low-density a-InGaZnO4 (ρ = 5.53 g/cm³), O atom (bonded to 1 In and 2 Ga; 3.48 Å from the defect) at an O vacancy (charge 0; the missing O was bonded to 1 In, 1 Ga and 1 Zn; nearest metals Ga at 1.6 Å, In at 1.8 Å, Zn at 1.9 Å, Zn at 3.1 Å and Zn at 3.1 Å) by r2SCAN (remark: such values missed their lab check; a learned potential made the glass; includes a lasting rearrangement of the glass) => electric quadrupole coupling constant C_Q of the O-17 nucleus 4.89 MHz, asymmetry parameter η of the electric field gradient tensor 0.73